Formula, Space group, System, experiment, Functional, Remark, Result
Sc2NiPtSe7, Imma, -, -, mBEEF, -, theoretical band gap 0.0 eV
C2 Cr1 Nb2 W1, No. 99, -, -, DFT-LDA, -, density of states within about 0.2 eV of the Fermi level 0.550 states/eV per atom
LaSbO4, C2/c, -, -, optB88-vdW, doubtful, hole mass (harmonic mean over directions) 2.393 m_e
pyrochlore Ca2Nb2O7, -, "tellurium substitutional on calcium, 1 in 8", undoped Ca2Nb2O7 (phase not stated): band gap 4.3 eV (powder), HSE06 hybrid DFT, -, theoretical widest gap near the Fermi level 1.261 eV; theoretical gap between filled and empty levels 1.217 eV; net spin moment of the cell 2 μB
Rh5 Sr2 Zn5, No. 47, "neutral rhodium antisite on the zinc site (next to 4 Rh and 4 Zn), 24-atom cell, from the pure elements", -, PET-MAD-S 1.6 (machine-learned potential), -, formation energy 0.4 eV
ilmenite CdSnO3, No. 148, -, band gap 3.07 eV (ilmenite), DSH, -, theoretical widest gap near the Fermi level 3.504 eV; theoretical gap between filled and empty levels 3.504 eV
(100)-oriented Sb2 Sr2 Zn1 surface, No. 36, 9.2 Å film, -, r2SCAN+D3(BJ)-ATM, -, surface energy 0.9 J/m2
Cl1 Cs1 F6, No. 148, -, -, HSEsol, -, theoretical smallest direct gap 4.619 eV
(100)-oriented P1 Sc5 Se4 surface, No. 87, 8.5 Å film, -, HSE06 hybrid DFT, -, theoretical band gap 0.0 eV
(11-20)-oriented Ca1 O6 Sn1 Te1 surface, No. 149, 5.3 Å film, -, HSE06 hybrid DFT, -, electron affinity 4.7 eV
(010)-oriented Nb1 Ni1 P1 Zr1 surface, No. 11, 5.3 Å film, -, TM, doubtful: it includes the strain energy of another functional's geometry, surface energy 2.6 J/m2
(100)-oriented Ba3 Ca1 Sr2 surface, No. 65, 13.3 Å film, -, HSE06 hybrid DFT, -, work function 2.4 eV